Computed values

Within DFT-r2SCAN, rhodochrosite (MnCO3) (space group R-3c) is found to have a largest atomic moment of 4.26 μB, a magnetisation of 0.00 T and a lead of parallel spins over the best other order of -20.4 meV per magnetic atom. As measured, MnCO3 (R-3c) has an ordered moment of 5 μB (calcite, for Mn). Within DFT-r2SCAN, YCo (space group Pm-3m) is found to have a largest atomic moment of 1.44 μB, a magnetisation of 0.00 T, a size of the spin polarisation at Fermi level of 0.0 % and a lead of parallel spins over the best other order of -19 meV per magnetic atom. In the lab, YCo (amorphous) shows a saturation moment per atom of 0.3 μB (film, 4.2 K).